With RPBE on r²SCAN geometries, we obtain for Co diffusing by the vacancy mechanism in RhAl in Pm-3m (substituting for Rh, as a complex with a vacant Rh site) (remark: the same calculation in r2SCAN missed its lab check; an upper bound) an activation energy of diffusion at a fixed vacancy concentration of 3.15 eV.